Simulation summary

a polar o-phase (Pca21) ZrO₂ (100) film with 6 layers of metal ions and vacuum on both sides (polar along c, bare 1×2 cell, Hf-doped (1 Hf for Zr per 51 Å² cell), dopants at the outermost cation layer) was studied in r2SCAN+rVV10 (remark: not checked against measurements; the doped film is only metastable; the k-mesh can miss a band edge), where its IE (dopant-side face) equals 7.56 eV, its ionization potential on the side away from the dopants equals 7.51 eV, its EA (surface nearest the dopants) equals 3.61 eV, its electron affinity (EA) at the face farther from the dopants equals 3.57 eV and its calculated band gap (counting any surface states) equals 3.94 eV.